First-principles data

Crystal, Case, Theory, Remark, Result
free-standing (111) slab of polar orthorhombic (Pca21) ZrO2 with 5 cation layers, "polar axis along c, under +1.5% biaxial strain, clean surfaces", r²SCAN+rVV10, not checked against measurements; the k-mesh can miss a band edge, ionisation energy (polarization's positive face) 5.83 eV; ionisation energy (polarization's negative face) 7.01 eV; electron affinity (polarization's positive face) 2.78 eV; electron affinity (polarization's negative face) 3.96 eV; theoretical band gap (counting any surface states) 3.05 eV
a free-standing (-111) film of 3 cation layers cut from monoclinic (P21/c) HfO2, "in-plane lattice relaxed, with areas as cut, bare", r²SCAN+rVV10, not checked against measurements; the k-mesh can miss a band edge, ionisation energy (mean of both faces) 6.91 eV; electron affinity (mean of both faces) 2.53 eV; theoretical band gap (counting any surface states) 4.37 eV